DFT results

P4/nmm ZrSiS(001) on F-43m ScPdSb(110) was studied in r2SCAN+rVV10 (remark: this method failed a lab check: work of separation), where its work of separation equals 0.98 J/m². Within r2SCAN+rVV10 with HSE06 band edges, R-3m Ba3Nb2O8(0001) on R-3m Tl2O(0001) is found to have a valence offset (film less substrate) of -1.03 eV and a conduction offset (film less substrate) of 4.19 eV. a hafnium tritelluride (101̄) [P2₁/m] contact to boron nitride (110) [F4̄3m] was studied in r2SCAN+rVV10 with HSE06 band edges (remark: this method failed a lab check: a barrier's change between two metals on one substrate), where its electron barrier equals 2.46 eV and its hole barrier equals 3.33 eV. Within r2SCAN+rVV10, Al(001) on SrVO3(110) (cubic perovskite structure) is found to have a spacing of 1.37 Å. Si0.75Ge0.25/Si0.40625Ge0.59375 on Si0.25Ge0.75(001) was studied in HSE06+SOC, where its electron barrier from the first layer into the second equals 0.329 eV, its hole barrier from the first layer into the second equals -0.173 eV, its calculated first layer's gap equals 0.704 eV and its calculated second layer's gap equals 0.860 eV. crystalline Pd3Zr on amorphous HfO2 was studied in r2SCAN with HSE06 band edges (remark: a learned potential made the glass; doubtful), where its hole barrier equals 3.775 eV. Within r2SCAN with HSE06 band edges, RhGa deposited on O-terminated diamond (111) (remark: this method failed its lab check) is found to have an electron barrier of 4.30 eV and a hole barrier of 1.00 eV. Within r²SCAN, Ti₄P₃ deposited on 4H-SiC (0001̄) is found to have an interface energy of 2.03 J/m². Within r²SCAN, substitutional Al on the Ge site at the TiGe₂(010)/Ge(001) interface (incorporated dose: 1.24x10^14 at/cm2) (remark: the contact is strongly strained; an idealized interface; this method failed its lab check) is found to have a segregation energy (from the interior of Ge) of -0.51 eV, a segregation energy (from the interior of TiGe2) of -0.06 eV and a partition energy (inside TiGe2 less inside Ge) of -0.44 eV. Within r2SCAN+rVV10 with HSE06 band edges, the barium tritelluride (001) [P4̄2₁m]/InGaAs₂ (001) [P4̄m2] [zincblende (100)] interface is found to have a valence offset (film less substrate) of 0.28 eV and a conduction offset (film less substrate) of 1.11 eV. Ti₃O (101̄0) [P3̄1c] on top of gadolinium orthogallate (110) [Pnma] was studied in r2SCAN+rVV10 (remark: this method failed a lab check: work of separation), where its work of separation equals 3.00 J/m². Within r2SCAN with HSE06 band edges, zirconia with a crystalline Nb₃WC₄ overlayer, with 7 interfacial O atoms per nm² (remark: a learned potential made the glass; doubtful) is found to have a hole barrier of 3.687 eV. Nb₃Au deposited on Ga₂AsP (001) was studied in r2SCAN with HSE06 band edges (remark: this method failed its lab check), where its electron barrier equals 0.98 eV and its hole barrier equals 0.83 eV. Within r2SCAN with HSE06 band edges, lithium deposited on zinc oxide (0001̄) (remark: this method failed its lab check) is found to have an electron barrier of -0.32 eV and a hole barrier of 2.82 eV. Au₃Cu deposited on InGaAs₂ (110) was studied in r²SCAN, where its interface energy equals 0.57 J/m². alumina with a largely disordered barium overlayer, with 4.5 interfacial O atoms per nm² was studied in r²SCAN (remark: a learned potential made the glass), where its work function of the parted electrode equals 2.533 eV. alumina with a crystalline Mo₃HfC₄ overlayer was studied in r²SCAN (remark: a learned potential made the glass; this method failed its lab check), where its effective work function equals 4.325 eV. molybdenum disilicide (001) [I4/mmm] on top of ThRh₃ (100) [Pm3̄m] was studied in r2SCAN+rVV10, where its work of separation equals 5.46 J/m², its shortest distance across equals 2.23 Å and its contact potential equals -0.23 eV. Within r2SCAN with HSE06 band edges, Ta2Si on BAs(110) (remark: this method failed its lab check) is found to have an electron barrier of 1.57 eV and a hole barrier of 0.19 eV. Rh(001) on IrO2(110) (rutile structure) was studied in r2SCAN+rVV10, where its work of separation equals 2.84 J/m², its work of adhesion (at most twice the metal's surface energy) equals 2.84 J/m², its contact angle equals 94 degrees and its spacing equals 1.49 Å. S in place of Si at the interface of WSi2(110) on Si(001) (0.56×10¹⁴ per cm²) was studied in r²SCAN (remark: an idealized interface; this method failed its lab check), where its shift of the electron barrier (doped less clean) equals 0.05 eV. Within r2SCAN+rVV10, I4/mcm CoSn2(100) on R-3m Sb(0001) is found to have a work of separation of 0.56 J/m², a shortest distance across of 2.93 Å and a contact potential of 0.11 eV. Pb(111) on TaN-ended TaN(0001) (ε-TaN structure) was studied in r2SCAN+rVV10, where its work of separation equals 1.06 J/m², its work of adhesion (at most twice the metal's surface energy) equals 0.93 J/m², its contact angle equals 0 degrees and its spacing equals 2.53 Å. Within r2SCAN+rVV10, the zirconium silicate (100)–cobalt (0001) interface is found to have a spacing of 1.83 Å. Within a dielectric-dependent hybrid+SOC, La0.5Bi0.5ScO3/LaInO3 on LaInO3(001) is found to have a hole barrier from the first layer into the second of 0.476 eV, a calculated first layer's gap of 3.857 eV and a calculated second layer's gap of 4.780 eV. Within HSE06+SOC, the In₀.₇₅Al₀.₂₅As/InAs₀.₈₇₅Sb₀.₁₂₅ heterojunction on a (001) GaSb substrate is found to have an electron barrier from the first layer into the second of -0.300 eV, a hole barrier from the first layer into the second of -0.196 eV, a calculated first layer's gap of 0.631 eV and a calculated second layer's gap of 0.135 eV. LaCu₂ deposited on zinc oxide (0001) was studied in r2SCAN with HSE06 band edges (remark: this method failed its lab check), where its electron barrier equals 0.04 eV and its hole barrier equals 2.46 eV. zirconia with a CoTa overlayer was studied in r2SCAN with HSE06 band edges (remark: a learned potential made the glass; doubtful), where its hole barrier equals 3.896 eV. the gallium arsenide/Ti₀.₈Ga₀.₂O₁.₉ interface was studied in r2SCAN with hybrid band edges (remark: a learned potential made the glass; this method failed its lab check), where its electron barrier equals 0.696 eV and its hole barrier equals 2.906 eV. Tb on 6H-SiC(0001) was studied in r2SCAN with HSE06 band edges (remark: this method failed its lab check; 4f levels left out), where its electron barrier equals 0.83 eV and its hole barrier equals 2.08 eV. In the lab, Tb on SiC (3C) shows a Schottky barrier for electrons of 0.35 eV (n-type, as-deposited contact). Within r2SCAN+rVV10, calcium selenide (100) [Fm3̄m] on top of gold(I) iodide (001) [P4₂/ncm] is found to have a work of separation of 0.26 J/m², a shortest distance across of 3.54 Å and an interface dipole of 0.14 eV. Mg in place of Ga at the interface of Pd(001) on GaAs(001) (1.56×10¹⁴ per cm²) was studied in HSE (remark: an idealized interface; the same calculation in r2SCAN failed its lab check on Si and Ge), where its electron barrier equals 1.24 eV and its hole barrier equals 0.11 eV.